The etch step (*O)3ZrF + HF(g) → (*O)2ZrF2···*OH (HF adding across the Zr-O back bond; Zr in place of the reacting Si atom) on (101) surface of α-cristobalite SiO2 with a single-silanol density of 4.9 nm⁻² (1.63 nm² slab model) was studied in HSE06-D3(BJ)//r2SCAN+rVV10 (remark: r2SCAN+rVV10 missed its lab check on barriers; a lower path may exist), where its E(TS) − E(separated reactants) equals -0.37 eV and its reverse activation energy equals 0.41 eV.
The reaction N-H* + Hf(NMe2)4 → N-Hf(NMe2)3* + HNMe2 (Hf(NMe2)4 = tetrakis(dimethylamido)hafnium) at a full inhibitor layer of pivalic acid (bound by tBuCOOH + NH2* → C5H9O2* + NH3; 3.4 per nm²) on non-crystalline Si3N4 with 4.3 surface NH2 and 4.3 surface NH per square nanometer (slab cell with a surface area of 1.16 nm²) was studied in HSE06-D3(BJ)//r2SCAN+rVV10 (remark: not checked against measurements; from a constrained structure, not a true saddle; its edge-sharing tetrahedra may be unusually reactive; one patch of a glass that a learned potential made; the slab has a lower form), where its apparent barrier (transition state vs. separated reactants) equals 8.88 eV, its energy barrier with respect to the adsorbed state equals 9.55 eV and its shift of the transition-state energy by the inhibitor, inhibited less uninhibited surface, each at its best site equals 9.81 eV.
The reaction HfCp(NMe2)3 → Hf(C5H5)(NMe2)2* + NMe2* (HfCp(NMe2)3 = (cyclopentadienyl)tris(dimethylamido)hafnium) at a full inhibitor layer of ethanol (bound by EtOH → C2H5O* + ½ H2; 5.7 per nm²) on clean Ru(0001) (slab cell with a surface area of 1.57 nm²) was studied in rev-vdW-DF2//r2SCAN+rVV10 (remark: not checked against measurements; an unconfirmed saddle; includes a rearrangement of the surface; the inhibitors move aside, over an unknown barrier), where its apparent barrier (transition state vs. separated reactants) equals 1.40 eV, its energy barrier with respect to the adsorbed state equals 1.95 eV and its shift of the transition-state energy by the inhibitor, inhibited less uninhibited surface, each at its best site equals 3.17 eV.
Within r2SCAN+rVV10, the reaction HfCp(NMe2)3 → C11H22HfN3* + H* (by C-H scission; HfCp(NMe2)3 = (cyclopentadienyl)tris(dimethylamido)hafnium) at a full inhibitor layer of butanethiol (bound by BuSH → C4H9* + S* + ½ H2; 2.7 per nm²) on bare W(110) (1.48 nm² cell) (remark: not checked against measurements; an unconfirmed saddle; the inhibitors move aside, over an unknown barrier) is found to have an apparent barrier (transition state vs. separated reactants) of 0.65 eV, an energy barrier with respect to the adsorbed state of 1.56 eV and a shift of the transition-state energy by the inhibitor, inhibited less uninhibited surface, each at its best site of 3.86 eV.